[r2SCAN+rVV10] TaPtTe5(010) (#63): work function = 4.87 eV
[r²SCAN] ZnRuO4(311) (#65): work function = 6.26 eV
[r²SCAN] Y5Ga2Sb2(100) (#64): work function = 4.15 eV
[r²SCAN] HfTaB3 (Cmcm), (111) surface: work function = 4.04 eV